Computed values

| Compound | Space group | Case | Method | Remark | ΔH_f [eV atom⁻¹] |
|---|---|---|---|---|---|
| Sr2Ag6In | #164 | - | GGA-PBEsol | - | -0.22 |
| Mg2ScTiRh2Pt2 | P-42m | - | PET-OMAD-S (machine-learned potential) | - | -0.84 |
| BiRhBr6 | #5 | - | TM | doubtful: it includes the strain energy of another functional's geometry | -0.77 |
| Ca4Ir4RuAu3 | #10 | - | PET-OMat-S (machine-learned potential) | - | -0.42 |
| VNi3 | #59 | - | HSE | doubtful: it includes the strain energy of another functional's geometry | -0.11 |
| NbCl3Br | #12 | - | r²SCAN+D3(BJ) | - | -1.51 |
| Y3AuZn2AlGa2 | Amm2 | - | r²SCAN | - | -0.67 |
| WRh8 | #139 | - | r²SCAN+rVV10 | doubtful: it includes the strain energy of another functional's geometry | -0.15 |
| TaIrCu4 | #216 | - | SevenNet-l3i5 (machine-learned potential) | - | -0.09 |
| Mn2TiS4 | #8 | - | HSE | doubtful: it includes the strain energy of another functional's geometry | -0.77 |
| InSbO3 | #148 | - | PBEsol+D3 | doubtful: it includes the strain energy of another functional's geometry | -1.40 |
| Ta7W | #115 | - | HSE | doubtful: it includes the strain energy of another functional's geometry | 0.01 |
| PNF2 | #36 | - | r²SCAN+D3(BJ) | - | -1.95 |
| Ca5RhPd4 | P4/mmm | - | r²SCAN | - | -0.59 |
| Ru5Co3Ge2Si6 | P4mm | - | GGA-PBEsol | - | -0.52 |
| IrRhCo2Al4 | #123 | - | GGA-PBEsol | - | -0.81 |
| ordered Cd0.2Mg0.8O | #82 | - | MACE-MPA-0 (machine-learned potential) | - | -2.42 |
| Zr2CoGa3 | #194 | - | vdW-DF-cx | doubtful: it includes the strain energy of another functional's geometry | -0.54 |
| BaCu2Al | #194 | - | r²SCAN+SOC | - | -0.23 |
| Ir4Sb3AsS4 | #146 | - | PET-OMat-S (machine-learned potential) | - | -0.48 |
| Ru2PtGa3 | #123 | - | r²SCAN+rVV10+SOC | - | -0.45 |
| Ir2ZnAl | #225 | - | optB88-vdW | doubtful: it includes the strain energy of another functional's geometry | -0.60 |
| ScTaRuFe | #216 | - | PET-OMat-S (machine-learned potential) | - | -0.38 |
| Au6CuIn2 | #136 | - | HSE | doubtful: it includes the strain energy of another functional's geometry | -0.14 |
| Ni3CuAl6 | P3m1 | - | vdW-DF-cx | doubtful: it includes the strain energy of another functional's geometry | -0.50 |
| RbNbS3 | #36 | - | r²SCAN | doubtful: it includes the strain energy of another functional's geometry | -1.28 |
| CaPbMo2O8 | I-4 | - | r²SCAN | - | -2.40 |
| TiCu3AgAl | #38 | - | r²SCAN | - | -0.12 |
| CaGaI3 | #12 | - | PET-OMAD-S (machine-learned potential) | - | -1.20 |
| CaC12 | P6/mmm | sheet, 1 layer | vdW-DF-C09 | - | 0.13 |
| Ti6Si2CN2 | #5 | - | PET-MAD-S 1.6 (machine-learned potential) | - | -0.92 |
| ordered W0.5Mo0.5Ge2 | #65 | - | GGA-PBEsol | - | -0.14 |